Computed values

compound & space group & expt. & theory & theoretical band gap [eV] \\
\hline
MnRh$_{2}$Al$_{4}$ intermetallic & #123 & - & DFT (PBEsol) & 0.0 \\
β-FeSi$_{2}$ & - & band gap 0.88 eV (thermal gap extrapolated to 0 K, intrinsic resistivity) & M08-SO & 3.8 \\